DFT results

Within HSE06 ΔSCF on r2SCAN geometries, an O atom (neighbours Ga at 1.85 Å (which has 4 O), Ga at 1.88 Å (5 O), Zn at 1.94 Å (4 O)) in a-InGaZnO₄ cooled at a rate of 3 × 10¹² K/s (quenched structure 1, no defects) (remark: not checked against measurements; a learned potential made the glass) is found to have a XPS chemical shift ΔE_b of the O 1s level relative to its mean in the defect-free film of 0.56 eV.
A defect pair of a Sn substitutional on Si and a N substitutional on O in quartz (silica) (#154) (charge -1, atom: O with 1 Si at 1.59 Å and 1 Sn at 1.96 Å, 2.0 Å from the defect) was studied in PBEsol ΔSCF on r2SCAN geometries (remark: such values missed their lab check), where its O 1s core-level shift relative to the perfect crystal equals -1.99 eV.